At the transition-state theory on r2SCAN+rVV10 (no better than guessing on published processes) level, the initial uptake of RuO4 after the inhibitor 3-hexyne (100 Pa; a full layer wherever it stays) on bare Cu(111) versus methylated amorphous SiO<sub>2</sub> (SiOCH model) with 2.8 Si-CH<sub>3</sub> per nm² and 1.4 OH per nm² (precursor at 10 Pa) (remark: this method missed its lab check on sticking probabilities; first steps on ideal surfaces, not a film's selectivity; one patch of a glass that a learned potential made; the slab may have a lower form; this approach missed its lab check on selectivity; uptake on Cu(111) may be too high; uptake on SiOCH may be too low) shows a base-10 logarithm of the uptake rate on Cu(111) relative to SiOCH at 250 °C of 11.5 and a base-10 logarithm of the uptake rate on Cu(111) relative to SiOCH at 350 °C of 10.2.